Calculated properties

formula; symmetry; system; functional; remark; result
LiAgB2Se4; I-4; -; PBEsol; -; "lowest zone-center optical phonon frequency (negative if imaginary) 54.18 cm-1; ⟨ε_∞⟩ 7.830; n_∞ (orientational average) 2.798; birefringence (n_e − n_o) -0.069"
InGaS2; R3m; -; r2SCAN+D3(BJ); doubtful; lowest zone-center optical phonon frequency (negative if imaginary) 21.57 cm-1
HgTe5Zn4; R3m; under an applied pressure of 1.5 GPa; PBEsol; -; lowest zone-center optical phonon frequency (negative if imaginary) 19.22 cm-1
MoGeP; P4/nmm; -; r²SCAN; -; lowest zone-center optical phonon frequency (negative if imaginary) 133.3 cm-1
In4AsBi3; P-43m; -; r²SCAN; -; lowest zone-center optical phonon frequency (negative if imaginary) 27.87 cm-1
Pd2Pt; Cmcm; ε_[001] = -3%, uniaxial; PET-OMat-S (machine-learned potential); -; lowest zone-center optical phonon frequency (negative if imaginary) 90.94 cm-1
PSN (Pb2ScNbO6); P4/mmm; -; PET-OMat-S (machine-learned potential); -; lowest zone-center optical phonon frequency (negative if imaginary) -202.3 cm-1
AgCuZr2; P4mm; -; r²SCAN; -; lowest zone-center optical phonon frequency (negative if imaginary) 120.9 cm-1
I6RuZr; P31m; -; rVV10; -; lowest zone-center optical phonon frequency (negative if imaginary) 39.35 cm-1
BiCs2Li4Sb; Pmm2; -; HSE06; -; lowest zone-center optical phonon frequency (negative if imaginary) 31.90 cm-1
Al3Ga4InP8; R3m; -; PBEsol; -; "lowest zone-center optical phonon frequency (negative if imaginary) 37.24 cm-1; κ_l,avg (300 K) 30.60 W m⁻¹ K⁻¹; phonon thermal conductivity perpendicular to the c-axis at 300 K 38.02 W m⁻¹ K⁻¹; phonon thermal conductivity along the c-axis at 300 K 15.74 W m⁻¹ K⁻¹; mean phonon thermal conductivity κ_ph at 300 K, excluding phonon-isotope scattering 31.55 W m⁻¹ K⁻¹"
RbTlS; R3m; -; PBEsol; -; "lowest zone-center optical phonon frequency (negative if imaginary) 65.10 cm-1; ⟨ε_∞⟩ 5.687; n_∞ (orientational average) 2.385"
BaCu2GeS4; P3_121; under an applied pressure of 1 GPa; PBEsol; -; lowest zone-center optical phonon frequency (negative if imaginary) 47.47 cm-1
CaMn2As2; P-3m1; +1% biaxial strain in the (0001) plane; HSE06; not the ground state; lowest zone-center optical phonon frequency (negative if imaginary) 92.92 cm-1
fluorite calcium difluoride; -; -; HSE06; -; lowest zone-center optical phonon frequency (negative if imaginary) 250.1 cm-1
Br2H5N; Imm2; -; rVV10; -; lowest zone-center optical phonon frequency (negative if imaginary) 62.73 cm-1